DFT results

We ran HSE on Ag2Au6InSb (#5) and found that its energy of formation is -0.1 eV/atom. We ran PET-OMAD-S (machine-learned potential) on Au5Bi3In5Sn2 (#160) and found that its energy of formation is -0.1 eV/atom. We ran GGA-PBEsol on PbSe4Zn3 (#221) and found that its energy of formation is -0.3 eV/atom. When MgO8Pt3 (#166) is calculated with GGA-PBEsol (remark: doubtful: it includes the strain energy of another functional's geometry), the energy of formation is -0.7 eV/atom.